Simulation summary

| Crystal | Space group | Case | Method | Lattice constant a [Å] | Lattice constant b [Å] | Lattice constant c [Å] | Mean distance from the doped site to its 6 nearest neighbours [Å] | Change in volume per atom [%] |
|---|---|---|---|---|---|---|---|---|
| orthorhombic TaW2MoS8 | Pmm2 | Ga on the W site (Ga(W)) (site 1 of 2), 1 in 4 | PBE+D3(BJ) | 3.247 | 12.02 | 5.540 | 2.477 | 2.082 |